Simulation summary

corundum (Al2O3), Si–H complex (Si(Al)–H(i)), net spin 0 μB at charge +2 and 1 μB at charge +1 | HSE (remark: it has rearranged away from the named sites; one charge is never the lowest (negative U); the pair isn't bound at some charges; one vibration describes it poorly; such values missed their lab check) | Huang Rhys factor (charge +2, from the geometry of charge +1) 27 | effective phonon energy (charge +2, along the +2/+1 configuration coordinate) 168 meV | effective phonon energy (charge +1, along the +2/+1 configuration coordinate) 74 meV
BN (F-43m), interstitial B, net spin 0 μB at charge +3 and 1 μB at charge +2 | r²SCAN (remark: one charge is never the lowest (negative U); one vibration describes it poorly; such values missed their lab check) | Huang Rhys factor (charge +3, from the geometry of charge +2) 21 | effective phonon energy (charge +3, along the +3/+2 configuration coordinate) 96 meV | effective phonon energy (charge +2, along the +3/+2 configuration coordinate) 76 meV
Ge, Ga–S complex (GaGe–SGe), net spin 1 μB at charge 0 and 0 μB at charge -1 | DD-r2SCAN (remark: it has rearranged away from the named sites; one vibration describes it poorly; such values missed their lab check) | Huang Rhys factor (charge 0, from the geometry of charge -1) 50 | effective phonon energy (charge 0, along the 0/-1 configuration coordinate) 11 meV | Huang Rhys factor (charge -1, from the geometry of charge 0) 12 | effective phonon energy (charge -1, along the 0/-1 configuration coordinate) 13 meV
beta-Si3N4, O–H complex (O(N)–H(i)), on the N site with 3 Si neighbours at a mean 1.74 Å, net spin 1 μB at charge -1 and 0 μB at charge -2, in a metastable form at charge -1 | HSE (remark: one charge is never the lowest (negative U); it has rearranged away from the named sites; the pair isn't bound at some charges; one vibration describes it poorly; such values missed their lab check) | Huang Rhys factor (charge -1, from the geometry of charge -2) 33 | effective phonon energy (charge -1, along the -1/-2 configuration coordinate) 51 meV | Huang Rhys factor (charge -2, from the geometry of charge -1) 45 | effective phonon energy (charge -2, along the -1/-2 configuration coordinate) 41 meV | emission width at 0 K (hole capture at charge -2) 0.51 eV